Computed values

## aminated (001)-oriented monoclinic HfO2 with surface densities of 3.8 nm⁻² for bridging NH2 and 3.8 nm⁻² for bridging OH, surface Hf atom (bonded to 6 O, and to O of the adsorbate; 1.6 Å below the adsorbate-free surface's top heavy atom) beside reacted CoCp(CO)2 (turned into C7H7CoNO2 (with NH2 from the slab, on Hf)), areal coverage of 0.95 per square nanometer
PBEsol ΔSCF on r2SCAN+rVV10 geometries results
remark: its lab check passed, but had no case like this; the surface is metastable, as it has a lower form; other products may be lower; less sure, as electrons probably drifted into a level that the hole pulls down; less sure for a transition metal in a compound
core-level Hf 4f7/2 binding-energy shift (relative to the substrate's own line): 0.04 eV